1. intermetallic Co8Pt (I4/mmm): r²SCAN+rVV10 bulk modulus B0 209 GPa
2. Zr7RuMo8O32 (zirconium ruthenium molybdenum oxide) (I-42m): r²SCAN+U bulk modulus B0 273 GPa